DFT results

Compound  Symmetry  System  Functional  Remark  Result
MgAl2  P-3m1  neutral Mg-site vacancy, simulation box of 27 atoms  LDA  -  mean outward displacement of first-shell atoms from the defect site -0.038 angstrom; greatest distance moved by any host atom 0.062 angstrom
VBrCl  Cm  neutral Br vacancy, 36-atom cell  PBE+D3(BJ)  -  mean outward displacement of first-shell atoms from the defect site -0.066 angstrom; greatest distance moved by any host atom 0.152 angstrom
GeC7  P-43m  neutral C vacancy (next to 3 C and 1 Ge), 64-atom cell  r²SCAN  -  mean outward displacement of first-shell atoms from the defect site -0.076 angstrom; greatest distance moved by any host atom 0.763 angstrom
SnPbSi6  R3m  neutral Si on the Sn site, simulation box of 32 atoms  GGA-PBE  -  mean outward displacement of first-shell atoms from the defect site -0.175 angstrom; greatest distance moved by any host atom 0.177 angstrom
WGeSi  I4mm  neutral W on the Ge site, simulation box of 27 atoms  GGA-PBEsol  -  mean outward displacement of first-shell atoms from the defect site -0.014 angstrom; greatest distance moved by any host atom 0.057 angstrom
ZrTi2N3  I4/mmm  neutral Ti vacancy, 30-atom cell  r²SCAN  -  mean outward displacement of first-shell atoms from the defect site 0.098 angstrom; greatest distance moved by any host atom 0.169 angstrom
ordered Zr0.5Ti0.5N  P4/mmm  neutral Zr-site vacancy, simulation box of 32 atoms  GGA-PBE  -  mean outward displacement of first-shell atoms from the defect site 0.011 angstrom; greatest distance moved by any host atom 0.119 angstrom
K3TaNb2O9  Amm2  neutral O vacancy (site 4 of 5), 30-atom cell  r²SCAN  -  mean outward displacement of first-shell atoms from the defect site 0.197 angstrom; greatest distance moved by any host atom 0.284 angstrom
AgTcO4  I41/a  neutral Ag vacancy, 24-atom cell  LDA  -  mean outward displacement of first-shell atoms from the defect site 0.060 angstrom; greatest distance moved by any host atom 0.085 angstrom
ordered WSe1.5Te0.5  P-1  neutral Se-site vacancy (site 3 of 3), simulation box of 24 atoms  rev-vdW-DF2  -  mean outward displacement of first-shell atoms from the defect site -0.098 angstrom; greatest distance moved by any host atom 0.118 angstrom
YNbO4  P2/c  neutral Y on the Nb site, simulation box of 24 atoms  GGA-PBEsol  doubtful: the result may have an error that comes from the set-up or the analysis  mean outward displacement of first-shell atoms from the defect site 0.247 angstrom
ordered In0.5Ga0.5S0.25Se0.75  P3m1  neutral Se-site vacancy (site 2 of 3), simulation box of 32 atoms  PBE+D3(BJ)  -  mean outward displacement of first-shell atoms from the defect site -0.124 angstrom; greatest distance moved by any host atom 0.368 angstrom
ordered Hg0.5Zn0.5S0.5Se0.5  R3m  neutral Hg-site vacancy, simulation box of 28 atoms  GGA-PBEsol  -  mean outward displacement of first-shell atoms from the defect site -0.356 angstrom; greatest distance moved by any host atom 0.470 angstrom
WTe2  Pmn2_1  neutral Te-site vacancy (site 3 of 4), simulation box of 24 atoms  PBE+D3(BJ)  -  mean outward displacement of first-shell atoms from the defect site -0.045 angstrom; greatest distance moved by any host atom 0.537 angstrom
ordered Sn0.2Si0.8C  P3m1  neutral C-site vacancy (site 2 of 5), simulation box of 40 atoms  GGA-PBEsol  -  mean outward displacement of first-shell atoms from the defect site 0.006 angstrom; greatest distance moved by any host atom 0.170 angstrom
ordered InSe0.5S0.5  R3m  neutral S on the Se site, simulation box of 28 atoms  PBE+D3(BJ)  -  mean outward displacement of first-shell atoms from the defect site -0.033 angstrom; greatest distance moved by any host atom 0.039 angstrom
ZrTiHf2C2N2  P4/mmm  neutral C vacancy, 32-atom cell  r²SCAN  -  mean outward displacement of first-shell atoms from the defect site 0.073 angstrom; greatest distance moved by any host atom 0.110 angstrom
Cs4WSeO6  P3  neutral Cs vacancy (site 4 of 4), 36-atom cell  LDA  doubtful  mean outward displacement of first-shell atoms from the defect site 0.237 angstrom
Ag2ReTcO8  I-4  neutral Ag-site vacancy (site 1 of 2), simulation box of 24 atoms  r²SCAN  -  mean outward displacement of first-shell atoms from the defect site 0.100 angstrom; greatest distance moved by any host atom 0.289 angstrom
TaMoS3Se  P3m1  neutral S-site vacancy (site 3 of 3), simulation box of 24 atoms  PBE+D3(BJ)  -  mean outward displacement of first-shell atoms from the defect site 0.155 angstrom; greatest distance moved by any host atom 0.335 angstrom
ordered Ga1.5Al0.5O3  R3  neutral Ga-site vacancy (site 3 of 3), simulation box of 40 atoms  GGA-PBEsol  -  mean outward displacement of first-shell atoms from the defect site 0.142 angstrom; greatest distance moved by any host atom 0.286 angstrom
B20 RuSi  -  neutral Ru-site vacancy, simulation box of 32 atoms  GGA-PBEsol  -  mean outward displacement of first-shell atoms from the defect site -0.065 angstrom; greatest distance moved by any host atom 0.166 angstrom
TiNiSi4  R-3m  neutral Ti-on-Si antisite (7-fold site), 24-atom cell  GGA-PBEsol  -  mean outward displacement of first-shell atoms from the defect site 0.065 angstrom; greatest distance moved by any host atom 0.377 angstrom
ordered Mg0.25Zn0.75O  P-43m  neutral Zn-site vacancy, simulation box of 32 atoms  GGA-PBE  -  mean outward displacement of first-shell atoms from the defect site 0.224 angstrom; greatest distance moved by any host atom 0.226 angstrom
ordered Mg0.5Zn0.5F2  Cmmm  neutral F-site vacancy (next to 1 Mg and 2 Zn), in-plane biaxial strain of -2%, (001)-oriented ({001} in the tetragonal setting), supercell size 24 atoms  GGA-PBE  -  mean outward displacement of first-shell atoms from the defect site -0.074 angstrom; greatest distance moved by any host atom 0.145 angstrom
ZrTi2GeO8  Pm  neutral Ge on the Ti site (site 2 of 2), simulation box of 24 atoms  r²SCAN  -  mean outward displacement of first-shell atoms from the defect site -0.061 angstrom; greatest distance moved by any host atom 0.170 angstrom
LaRu2Si2  I4/mmm  neutral La-site vacancy, simulation box of 25 atoms  GGA-PBEsol  -  mean outward displacement of first-shell atoms from the defect site -0.004 angstrom; greatest distance moved by any host atom 0.016 angstrom
SnGe2S3  P3m1  neutral Ge-site vacancy (site 1 of 2), simulation box of 24 atoms  GGA-PBEsol  -  mean outward displacement of first-shell atoms from the defect site 0.107 angstrom; greatest distance moved by any host atom 0.190 angstrom
ordered In0.2Ga0.8P0.6As0.4  Cm  neutral In on the Ga site (site 2 of 4), simulation box of 30 atoms  GGA-PBE  -  mean outward displacement of first-shell atoms from the defect site 0.130 angstrom; greatest distance moved by any host atom 0.139 angstrom
Ge3N4  P31c  neutral N vacancy (site 3 of 4), 28-atom cell  GGA-PBEsol  -  mean outward displacement of first-shell atoms from the defect site -0.095 angstrom; greatest distance moved by any host atom 0.213 angstrom
ordered Cd0.5Zn0.5Al2O4  F-43m  neutral O-site vacancy (next to 3 Al and 1 Zn), simulation box of 28 atoms  r²SCAN  -  mean outward displacement of first-shell atoms from the defect site -0.062 angstrom; greatest distance moved by any host atom 0.444 angstrom
rhodochrosite (MnCO3)  R-3c  neutral C-site vacancy, simulation box of 40 atoms  r²SCAN  -  mean outward displacement of first-shell atoms from the defect site 0.409 angstrom; greatest distance moved by any host atom 0.469 angstrom